Calculated properties

At the HSE06-D3(BJ) on r²SCAN+rVV10 geometries level, a bilayer of BiTeCl (Cl-Bi-Te from the bottom) on BiTeCl (Te-Bi-Cl from the bottom) sliding from AbC AcB to AbC BaC stacking (sites lettered from the bottom, anions in capitals) (remark: not checked against measurements) shows a change in the electrostatic potential discontinuity, top-side minus bottom-side vacuum of 123.3 mV and a switchable out-of-plane polarization P_2D (half the absolute change in dipole per area) of 0.546 pC/m.
At the HSE06-D3(BJ) on r²SCAN+rVV10 geometries level, a bilayer of HfSSe (Se-Hf-S from the bottom) on GaSe sliding from AbbA BcA to AbbA CaB stacking (sites lettered from the bottom, anions in capitals, strained to a common lattice) (remark: not checked against measurements) shows a change in the electrostatic potential discontinuity, top-side minus bottom-side vacuum of 71.3 mV and a switchable out-of-plane polarization P_2D (half the absolute change in dipole per area) of 0.316 pC/m.
At the HSE06-D3(BJ) on r²SCAN+rVV10 geometries level, two MoSSe layers sliding from AbA BcB to AbA CaC stacking, the top one Se-Mo-S and the bottom one S-Mo-Se from below (2 GPa out-of-plane compression, bottom-to-top site notation, anions capitalized) (remark: not checked against measurements) shows a change in the electrostatic potential discontinuity, top-side minus bottom-side vacuum of 115.0 mV and a switchable out-of-plane polarization P_2D (half the absolute change in dipole per area) of 0.509 pC/m.
At the optB86b-vdW level, a bilayer of H-MoSTe (S-Mo-Te from the bottom) sliding from AbA BcB to AbA CaC stacking (stacking sequence read from the bottom up, capital letters denote anions) (remark: not checked against measurements; rough, as the gap is nearly or fully closed) shows a change in the electrostatic potential discontinuity, top-side minus bottom-side vacuum of 36.1 mV and a switchable out-of-plane polarization P_2D (half the absolute change in dipole per area) of 0.160 pC/m.